Calculated properties

Within r²SCAN, zirconium tin platinum telluride (ZrSn2PtTe8) in C2/m, #12 is found to have a ΔHf of -0.4 eV atom⁻¹.